Compound  Symmetry  Case  Theory  Remark  Result
a regular Al-O bond near the interface of Al2O3 on Al0.25Ga0.75N(0001)  -  1.6 Å into the amorphous Al2O3 from interface 1, the Ga face, (0001), of Al0.25Ga0.75N against Al2O3, total charge 0, reaction: among the atoms of Al-O + H2O, a step that breaks Ga-O, O-Al, O-Al, Al-O and O-H and forms Ga-O, Al-O, O-H, O-Al, Al-O, Al-O and Al-O  RPBE + transition-state theory with a kT/h prefactor  one path at one site in one model; a more direct path may be much lower; more than one step, with one saddle converged; not checked against measurements  log₁₀ of the forward reaction rate (s⁻¹) including zero-point energy at 125 °C 5.2; log₁₀ of the forward reaction rate (s⁻¹) including zero-point energy at 400 °C 8.6; common logarithm of the zero-point-corrected back-reaction rate in s⁻¹ at 125 °C -3.7; common logarithm of the zero-point-corrected back-reaction rate in s⁻¹ at 400 °C 3.3
bare W(110)  -  reaction Mo(CO)6 → Mo(CO)5* + CO* at a full inhibitor layer of ethanol (bound by EtOH → C2H5O* + ½ H2; 6.7 per nm²), less one molecule per cell,, 1.48 nm² cell  rev-vdW-DF2//r2SCAN+rVV10  not checked against measurements; other bonds change too; the inhibitors move aside, over an unknown barrier; the reference layer relaxed to a lower form  ΔEr for forming the adsorbed products from the non-interacting reactants -1.20 eV
ScAl7N8  Cm  Ni on Al's site, an ordered alloy, on the 2a site with 4 N neighbours at a mean 1.91 Å  DD-RSH-CAM  -  d_min(Ni–N), q = +4 1.88 Å; Ni displacement from the ideal lattice site, charge state +4 0.82 Å; d_min(Ni–N), q = +1 1.85 Å; Ni displacement from the ideal lattice site, charge state +1 0.64 Å; d_min(Ni–N), q = 0 1.90 Å; Ni displacement from the ideal lattice site, charge state 0 0.01 Å
beta-Si3N4  -  silver interstitial defect, total magnetic moment 1 μB for q = 0 and 0 μB for q = -1  HISS  such values missed their lab check  luminescence band width at 0 K for capture of a hole by the defect with charge -1 0.62 eV
MgO  Fm-3m  under [100] uniaxial tensile stress  r²SCAN  -  true tensile stress σ at ε = 1% 2.58 GPa; true tensile stress σ at ε = 2.5% 5.88 GPa; true tensile stress σ at ε = 5% 10.1 GPa; true tensile stress σ at ε = 7.5% 13.1 GPa; true tensile stress σ at ε = 10% 15.0 GPa
amorphous phase of In-Ga-Zn-O with 1:3:6 cation stoichiometry  -  Zn atom (neighbours O at 1.87, 1.96, 2.01 and 2.08 Å; nearest metal Zn at 2.93 Å; 3.71 Å from the defect) at interstitial H (charge 0; as H on metal; nearest metals Zn at 1.7 Å, Zn at 1.7 Å, Zn at 2.8 Å, Zn at 3.0 Å and Zn at 3.1 Å)  HSE06 on r2SCAN geometries  a learned potential made the glass; the structure isn't a minimum in HSE06; this form is never the stable one in HSE06  Ns↑ − Ns↓ in the atom's PAW sphere -0.002 electrons; p-orbital spin population in the atom's PAW sphere -0.003 electrons; net spin of d character in the atom's projector augmented-wave sphere 0.003 electrons
α-Al2O3  R-3c  magnesium interstitial defect  DD-RSH-CAM  a lower state may be missing; this method missed its lab check on levels  luminescence band width at 300 K for capture of a hole by the defect with charge +1 1.08 eV
the reaction Al(C2H5)3* → Al(C2H5)2* + C2H5* on Al/Sc-terminated Al3Sc(111) precovered with 10.3 Sc per nm²  -  1.16 nm² cell  optB88-vdW//rev-vdW-DF2  the same calculation in rev-vdW-DF2 missed its lab check on clean surfaces' barriers; the saddle has no imaginary mode on a rigid slab; the surface itself rearranges; the program warned about an electronic state  Ea,app (from the gas-phase reactant) -2.31 eV; ETS(covered) − ETS(clean), both relative to the gas phase -1.03 eV
Ga-As bond breaking by H2O, with assistance from NH3, in the water-solvated Ga(OH)2(H2O)-AsH2 cluster model of GaAs  -  extra explicit H2O: 3, etchant: 1 mol/L, reaction type: hydrolysis  ωB97M-V/SMD//B3LYP-D4  this method missed its lab check; in ωB97M-V/SMD it lies below a neighboring minimum, so is no barrier from that side; includes the metal's uptake of water; the metal may hold too few waters  ΔG‡(TS2) with respect to the separated reactants for Ga–As bond scission at 25 °C 32.6 kJ/mol
aqueous half-reaction [MoO2Cl2(OH)]²⁻ + H2O + H⁺ + e⁻ ⇌ [MoCl2(OH)4]²⁻  -  -  ωB97M-V/SMD//B3LYP-D4 with no outer waters  this method missed its lab check; the method's mean absolute error on like measurements is 0.49 V  E⁰ vs. standard hydrogen electrode -0.09 V
rupture of the Si–N linkage upon HF2⁻ attack on SiH(OH)2–NHSiH3 (a molecular model of silicon nitride) in aqueous media  -  3 additional explicit water molecules, 1 M etchant, associative mechanism  ωB97M-V/SMD//B3LYP-D4  this method missed its lab check  ΔG of the reactant complex vs. separated reactants (25 °C) 14.7 kJ/mol; first transition-state free energy referenced to the reactants at infinite separation (silicon–fluorine bond formation, 25 °C) 44.7 kJ/mol; Gibbs free energy of the first intermediate (adduct) relative to the separated reactants at 25 °C 31.0 kJ/mol; ΔG(TS2, 2 H transfers) vs. separated reactants at 25 °C 56.3 kJ/mol; G_rel of intermediate 2 (adduct, 25 °C, reference: reactants at infinite separation) -3.7 kJ/mol; free energy of the product complex with respect to the isolated reactants at 25 °C -23.5 kJ/mol
the gas-phase reaction NBr2 → NBr + Br  -  -  a collision-limit estimate on ωB97M-V//PBE0-D3(BJ)  not checked against measurements  log10 of an upper bound on the high-pressure rate constant in s⁻¹ at 200 °C -0.2; log10 of an upper bound on the high-pressure rate constant in s⁻¹ at 300 °C 2.6; log10 of an upper bound on the high-pressure rate constant in s⁻¹ at 400 °C 4.5
gaseous BiI2  -  name: bismuth diiodide  B2GP-PLYP-D3(BJ)//ωB97X-D3(BJ)  not checked against measurements  vertical IE 7.57 eV; IP_ad 7.65 eV; AEA 2.51 eV
amorphous SiO2 with 4.1 OH per 100 Å² of surface  -  tetrakis(tert-butoxo)hafnium adsorbed on a full inhibitor layer of trimethoxy(propyl)silane (bound by Si(nPr)(OMe)3 + H* → SiC5H13O2* + CH4O; 2.8 per nm²), less one molecule per cell,, 1.45 nm² of surface per supercell  r2SCAN+rVV10  crowded by its periodic images; one patch of a glass that a learned potential made; the slab has a lower form  nearest-neighbor distance from the molecule's H to inhibitor O 2.50 Å; elevation of the precursor's Hf above the highest non-hydrogen atom of the undisturbed layer 1.6 Å; Q_Bader(adsorbate) 0.01 e
the reaction CHNH* → CH* + NH* on Si-terminated Mo5Si3(110)  -  -  harmonic transition-state theory on optB88-vdW//rev-vdW-DF2  the same calculation in rev-vdW-DF2 missed its lab check on barriers  base-10 logarithm of the forward reaction rate constant in s⁻¹ at 200 °C 3.2; base-10 logarithm of the forward reaction rate constant in s⁻¹ at 300 °C 5.0; base-10 logarithm of the forward reaction rate constant in s⁻¹ at 400 °C 6.3; log₁₀(k_−1/s⁻¹), reverse step, per site with θ = 1 for each reacting adsorbate, T = 300 °C -3.3
atomic Br overlayer on the Si-terminated (112) plane of MoSi2 with tetragonal crystal structure  -  slab area 1.24 × 10⁻¹⁴ cm² per cell  rev-vdW-DF2  not checked against measurements  integral formation energy per adsorbate at 0.8 nm⁻², referred to gaseous Br2 -2.01 eV; integral formation energy per adsorbate at 3.2 nm⁻², referred to gaseous Br2 -1.92 eV; integral formation energy per adsorbate at 4.8 nm⁻², referred to gaseous Br2 -1.86 eV
hydroxylated monoclinic ZrO2(-111), with 2.3 terminal OH, 2.3 bridging OH and 2.3 H2O per nm²  -  surface Zr atom (bonded to 7 O; 2.7 Å below the surface's top heavy atom; one of 9 alike)  PBEsol ΔSCF on r2SCAN+rVV10 geometries  its lab check passed, but had no case like this; its calibration, in a metal, may not carry over; less sure for a transition metal in a compound  Zr 3d5/2 binding energy (referenced to the vacuum level, calibrated to one measured line) 186.00 eV
the reaction SiCl2F2* → SiCl2F* + F* on Si-terminated IrSi(011) (axes b < a < c)  -  -  rev-vdW-DF2  this method missed its lab check; further bonds break past the saddle  activation energy from the adsorbed reactant 0.80 eV; Ea,app (from the gas-phase reactant) 0.42 eV
cubic diamond (C)  -  carbon self-interstitial paired with a hydrogen interstitial defect, in the q = -1 charge state  r²SCAN  such values missed their lab check  C 1s XPS binding energy shift from the pristine host (initial-state approximation, one atom 2.1 Å away from the defect center) -0.66 eV; C 1s XPS binding energy shift from the pristine host (initial-state approximation, one atom 2.2 Å away from the defect center) -0.52 eV; C 1s XPS binding energy shift from the pristine host (initial-state approximation, one atom 2.3 Å away from the defect center) -0.52 eV; initial-state C 1s core-level binding-energy shift relative to the perfect crystal, averaged over 2 atoms 2.6 Å from the defect center -0.95 eV; C 1s XPS binding energy shift from the pristine host (initial-state approximation, one atom 2.7 Å away from the defect center) -1.77 eV; C 1s XPS binding energy shift from the pristine host (initial-state approximation, one atom 2.8 Å away from the defect center) -0.70 eV
the aqueous oxidation of the Si-C bond of SiF3-CH3 (a cluster model of a low-k organosilicate) by H2O2  -  3 further explicit waters, etchant at 1 mol/L, multistep oxidation  B3LYP-D4/C-PCM  this method missed its lab check  Gibbs free energy at 25 °C of the upper point relative to the lower point (points taken from the ωB97M-V barrier) 116.8 kJ/mol
Si(GeH3)(SiH3)(OH)-SiH3/H2O etch reaction (SiGe cluster model, Si-Si bond breaking, aqueous)  -  +3 explicit H2O, pure H2O, direct, no adduct  r2SCAN-D4/SMD//B3LYP-D4  this method missed its lab check  Gibbs free energy barrier at 25 °C (largest rise from the reactants or any preceding minimum) 107.3 kJ/mol; log10 of the Eyring rate constant per bond (s⁻¹) in pure water at 25 °C -6.0
CH2CH* → CH2* + CH* on Ir(111)  -  -  rev-vdW-DF2  -  d(C–C) at the saddle point for the bond being cleaved 2.01 Å; transition-state imaginary-mode wavenumber with immobile slab atoms, sign dropped 264 1/cm; transition-state net Bader charge of the adsorbate -0.29 e; ΔE_ZPE‡ for the forward reaction -0.09 eV
electron-induced loss of a singly charged fluorine cation from gas-phase SrF2 leaving neutral SrF and 2 free electrons  -  -  PBE0-D3(BJ)//ωB97X-D3(BJ)  not checked against measurements  thermochemical onset at 0 K 23.15 eV
neutral Zn atom interacting with a neutral Lu atom in vacuum  -  lowest state found, referenced to the free atoms  scalar-relativistic MP2  not checked against measurements  V(r = 1.5 Å) 17.83 eV; V(r = 1.6 Å) 12.28 eV; V(r = 1.8 Å) 6.063 eV; V(r = 2.2 Å) 1.377 eV; V(r = 2.4 Å) 0.415 eV; V(r = 2.6 Å) -0.027 eV